{"formula": "cubic perovskite potassium tin triiodide", "case": "at 4 gigapascals", "xc": "r²SCAN", "cell length a [Å]": 5.881, "density [g/cm³]": 4.396, "mean nearest-neighbor separation [Å]": 3.184, "minimum first-shell coordination distance d_min of I [Å]": 2.941, "longest center-to-vertex distance in the I coordination polyhedron [Å]": 2.941, "relative volume change [%]": -15.35}
{"formula": "hafnium tin sulfide (HfSnS4)", "case": "free-standing 2D crystal", "xc": "r²SCAN", "cell length a [Å]": 3.644, "lattice parameter b [Å]": 6.390, "mean nearest-neighbor separation [Å]": 2.547, "z_max − z_min of the atomic positions [Å]": 2.898}
{"formula": "orthorhombic SnGe2N4", "sg": "Imma, #74", "xc": "GGA-PBE", "cell length a [Å]": 6.071, "lattice parameter b [Å]": 6.116, "length of lattice vector c [Å]": 8.591, "density [g/cm³]": 6.664, "mean nearest-neighbor separation [Å]": 1.982}
{"formula": "hcp titanium", "xc": "GGA-PBEsol", "cell length a [Å]": 2.899, "length of lattice vector c [Å]": 4.581, "density [g/cm³]": 4.766, "mean nearest-neighbor separation [Å]": 2.837, "measured": "a = 2.95, c = 4.7 Å (hcp (A3)), density = 4.5 g/cm³ (298 K)"}
{"formula": "orthorhombic TaVRe intermetallic", "sg": "Imma, #74", "case": "+1% [001] uniaxial strain", "xc": "GGA-PBEsol", "cell length a [Å]": 5.008, "lattice parameter b [Å]": 5.128, "length of lattice vector c [Å]": 7.184, "density [g/cm³]": 15.05, "mean nearest-neighbor separation [Å]": 2.666, "minimum first-shell coordination distance d_min of Re [Å]": 2.537}
{"formula": "rhombohedral lutetium tungsten arsenide (LuWAs3)", "sg": "R-3c, #167", "xc": "GGA-PBEsol", "cell length a [Å]": 7.168, "length of lattice vector c [Å]": 13.96, "density [g/cm³]": 9.359, "mean nearest-neighbor separation [Å]": 2.560, "minimum first-shell coordination distance d_min of As [Å]": 2.500, "longest center-to-vertex distance in the As coordination polyhedron [Å]": 2.799}
{"formula": "orthorhombic GdAu2Al intermetallic", "sg": "Pnma, #62", "xc": "PBE+U", "cell length a [Å]": 7.996, "lattice parameter b [Å]": 7.152, "length of lattice vector c [Å]": 5.727}
{"formula": "Fe5Ni3", "sg": "C222", "xc": "GGA-PBEsol", "cell length a [Å]": 4.928, "lattice parameter b [Å]": 7.176, "length of lattice vector c [Å]": 4.942, "density [g/cm³]": 8.653, "mean nearest-neighbor separation [Å]": 2.450, "minimum first-shell coordination distance d_min of Ni [Å]": 2.435}